r²SCAN predicts that Y6Hf12Ga4N9 (space group P-1, No. 2) has a formation energy from the elements of -1.35 eV per atom. r²SCAN gives Ti16Os16Ir16Ga15Ge (space group Fmm2, No. 42) a formation energy from the elements of -0.69 eV per atom.